Computed values

crystal  symmetry  system  method  calculated band gap [eV]
InPd4Sb3  -  slab cut parallel to the (010) plane, around 11 Å in thickness, indices relative to the ordered structure's axes, outermost Sb exchanged for As  HSE06  0.0
SnGeTe3  Ima2  -  HSE12  0.0
HfZrS4  C2/c  -  HSE06+D3  1.9
In2CrTeO8 (010) surface  Cmmm  6.9 Å thick film  r2SCAN+rVV10  0.4